At the r2SCAN level, In6PAs4Sb [Pm, no. 6] (-1% biaxial strain in the (001) plane) shows a longest center-to-vertex distance in the As coordination polyhedron of 2.671 Å and an ε_⊥ (normal to the (001) plane) of 0.589 %. According to PBEsol, OsFeSb3As [Pm, no. 6] (-1.5% uniaxial strain along [010]) has a longest center-to-vertex distance in the As coordination polyhedron of 2.786 Å and a mean transverse strain ε_trans of 0.272 %. At the PBE level, ordered KNaSi0.25Ge0.75As2 [C2, no. 5] (-3.6% biaxial strain in the (001) plane) shows a longest center-to-vertex distance in the As coordination polyhedron of 2.500 Å and an ε_⊥ (normal to the (001) plane) of 3.930 %. At the PBE level, ordered In0.5Al0.5As0.5P0.5 [Pmm2, no. 25] (+2% uniaxial strain along [100]) shows a longest center-to-vertex distance in the As coordination polyhedron of 2.646 Å and a mean transverse strain ε_trans of -0.523 %. According to PBEsol, ordered Ga0.75Al0.25As [Pmm2, no. 25] has a longest center-to-vertex distance in the As coordination polyhedron of 2.458 Å. At the PBEsol level, Mg2CdAsP [Pmm2] shows a longest center-to-vertex distance in the As coordination polyhedron of 2.787 Å. At the r2SCAN level, ordered AlP0.75As0.25 [Cm, no. 8] (-1.2% uniaxial strain along [010]) shows a longest center-to-vertex distance in the As coordination polyhedron of 2.445 Å and a mean transverse strain ε_trans of 0.293 %. According to PBEsol, MnFeGaAs [P21] (+0.75% biaxial strain in the (010) plane) has a longest center-to-vertex distance in the As coordination polyhedron of 2.999 Å and an ε_⊥ (normal to the (010) plane) of -0.594 %. According to rVV10, AsSb3 [Cm, no. 8] (+1% biaxial strain in the (100) plane) has a longest center-to-vertex distance in the As coordination polyhedron of 2.796 Å. At the PBE level, Al7PAs6 [Imm2, no. 44] (+1% biaxial strain in the (001) plane) shows a longest center-to-vertex distance in the As coordination polyhedron of 2.497 Å and an ε_⊥ (normal to the (001) plane) of -0.964 %. According to PBE, Zn2As3I [C2/c] (+1.5% uniaxial strain along [010]) has a longest center-to-vertex distance in the As coordination polyhedron of 2.559 Å and a mean transverse strain ε_trans of -0.399 %. According to PBE, ordered In0.5Ga1.5NAs [Pm, no. 6] (at 12 GPa) has a longest center-to-vertex distance in the As coordination polyhedron of 2.559 Å and a volume change of -10.65 %.